- cubic double perovskite BYNO, +1% uniaxial deformation along [111]: DFT-PBEsol (remark: doubtful) CBM effective mass 0.66 mₑ
- K4Au2PBi [Amm2]: DFT-PBEsol CBM effective mass 0.33 mₑ
- Li3AsSSe3 [Cm]: DFT-r2SCAN CBM effective mass 0.93 mₑ
- AlAgBaF6 [P312]: DFT (LDA) CBM effective mass 0.60 mₑ
- PtSn2S3Se3 [P3m1]: r2SCAN+rVV10 CBM effective mass 0.44 mₑ
- TiSiC2 [Pmc21]: DFT-r2SCAN CBM effective mass 0.96 mₑ
- TaYNiSrO6 [F-43m]: SCAN+rVV10 CBM effective mass 0.71 mₑ
- C3FN [P21/m], P = 3 GPa: r2SCAN+D3(BJ) CBM effective mass 1.16 mₑ
- InNa2BS4 [I-4]: DFT-PBEsol CBM effective mass 0.31 mₑ
- C2H2Cl4 [P21/c]: TASK (remark: doubtful) CBM effective mass 4.77 mₑ
- TiGe2O6 [P-31m]: TPSS CBM effective mass 1.22 mₑ
- ZrNaPO5 [C2/c], biaxial ε∥ = +3.6%, (001) plane: DFT-PBEsol (remark: doubtful: two programs disagree under PBEsol) CBM effective mass 1.32 mₑ
- C3H9ClSi [P21/m]: r2SCAN+D3(BJ) CBM effective mass 0.54 mₑ
- ordered BeS0.2Te0.8 [Imm2]: DFT-r2SCAN CBM effective mass 0.39 mₑ
- CaAsP [Pna21]: DFT-PBEsol CBM effective mass 0.80 mₑ
- Ga4AlAs5 [I-4], +1% biaxial strain in the (001) plane: DFT-PBEsol CBM effective mass 0.04 mₑ